Calculated properties

rhombohedral Sr2OS in R-3m, (11-20) surface plane, thickness t = 7.9 Å | PBE | surface energy 0.60 J/m²
M'-yttrium orthotantalate in P2/c, (010) surface plane, thickness t = 16.3 Å | PW91 (remark: doubtful: it includes the strain energy of another functional's geometry) | surface energy 0.56 J/m²
tetragonal InGa4 in P4/nbm, (100) surface plane, thickness t = 8.6 Å | PBEsol | surface energy 0.63 J/m²
monoclinic Ba2CaB2O6 in C2/m, (100) surface plane, thickness t = 12.6 Å | SevenNet-l3i5 (machine-learned potential) | surface energy 0.74 J/m²
Co2FeAl in Fm-3m, (110) surface, 6.0 Å film | PBEsol | surface energy 2.61 J/m²
tetragonal potassium tetrafluorogallate in I-4m2, (100) surface plane, thickness t = 11.2 Å | PET-MAD-S 1.6 (machine-learned potential) | surface energy 0.11 J/m²
rutile VO2 in P42/mnm, (100) surface, 6.8 Å film | PBE (remark: doubtful: it includes the strain energy of another functional's geometry) | surface energy 0.63 J/m²
Li2Sn5 in P4/mbm, (100) surface, 5.1 Å film | PBE | surface energy 0.46 J/m²
tetragonal TaNbRu2 in P4/mmm, (110) surface plane, thickness t = 4.3 Å | PBEsol | surface energy 2.58 J/m²
rock-salt scandium(III) nitride in Fm-3m, (001) surface plane, thickness t = 11.3 Å | r2SCAN (remark: doubtful: it includes the strain energy of another functional's geometry) | surface energy 1.38 J/m²
orthorhombic Ta2AsP in Imm2, (010) surface plane, thickness t = 3.4 Å | PBE | surface energy 1.75 J/m²
rhombohedral NiSnSb2 in R3m, (11-20) surface plane, thickness t = 4.2 Å | PBE | surface energy 0.54 J/m²
orthorhombic Pd2SnGe in Pmn21, (100) surface plane, thickness t = 3.6 Å | r2SCAN+rVV10 (remark: doubtful: it includes the strain energy of another functional's geometry) | surface energy 1.21 J/m²
trigonal Ga2PAs in P3m1, (11-20) surface plane, thickness t = 3.9 Å | PBEsol | surface energy 0.58 J/m²
MoPt in Pmma, (001) surface, 14.7 Å film | PET-OMat-S (machine-learned potential) | surface energy 2.02 J/m²
GaBSb2 in R3m, (11-20) surface, 8.0 Å film | PBEsol | surface energy 0.52 J/m²
rhombohedral MgInAlO4 in R3m, (11-20) surface plane, thickness t = 4.9 Å | PBE (remark: doubtful: it includes the strain energy of another functional's geometry) | surface energy 1.29 J/m²
hexagonal NbZrN2 in P-6m2, (11-20) surface plane, thickness t = 7.6 Å | r2SCAN (remark: doubtful: it includes the strain energy of another functional's geometry) | surface energy 2.54 J/m²
RuIr in P-3m1, (10-11) surface, 9.1 Å film | PBEsol | surface energy 3.72 J/m²
orthorhombic TiPtCuAl3 in Amm2, (010) surface plane, thickness t = 5.5 Å | PET-OMat-S (machine-learned potential) | surface energy 1.68 J/m²
tetragonal Cd2ZnTe3 in I-4m2, (100) surface plane, thickness t = 9.1 Å | PBE+D3 (remark: doubtful: it includes the strain energy of another functional's geometry) | surface energy 0.38 J/m²
tetragonal LiBeAs in P4/nmm, (100) surface plane, thickness t = 5.6 Å | PBEsol (remark: doubtful: it includes the strain energy of another functional's geometry) | surface energy 0.78 J/m²
monoclinic AgCu2Sn2 in C2/m, (100) surface plane, thickness t = 11.6 Å | PET-OMAD-S (machine-learned potential) | surface energy 0.81 J/m²
GaAl5N6 in P31m, (10-10) surface, 9.4 Å film | PET-OMAD-S (machine-learned potential) | surface energy 2.35 J/m²